Computed values

formula & method & remark & 0 K thermochemical threshold energy [eV] \\
\hline
the gas-phase dissociative ionization e⁻ + AsH2(tBu) → AsH(tBu) + H⁺ + 2 e⁻ & PBE0-D3(BJ)//ωB97X-D3(BJ) & not checked against measurements & 16.65 \\